Compound & Symmetry & System & Functional & Remark & Result \\
\hline
clean (111) surface of copper & - & C atom (bonded to 3 H and C) of intact adsorbed EtOH, θ = 1.14 nm⁻² & PBEsol ΔSCF on r²SCAN+rVV10 geometries & not checked against measurements; the hole is probably overscreened in this small cell & core-level C 1s binding-energy shift (relative to C bonded to 3 H and C in gaseous EtOH, after adding the adsorbate-free surface's work function) -0.84 eV \\
alpha-SnO & P4/nmm & Mg on Sn's site & r²SCAN+rVV10 & - & Bader charge of the Mg atom in charge state 0 1.73 e \\